Formula, Functional, Remark, Distance to the nearest Al atom (at the easiest hop's saddle) [Å], Height above the clean surface's outermost atom (at the easiest hop's saddle) [Å], Magnitude of its Hirshfeld spin moment (at the easiest hop's saddle) [μB]
"lone Mo adatom on the Ge-alloyed Al(111) surface, with Ge in 25% of top-layer sites", r²SCAN+rVV10, functionals disagree on its spin; the added element's arrangement is assumed, 2.44, 1.56, 2.34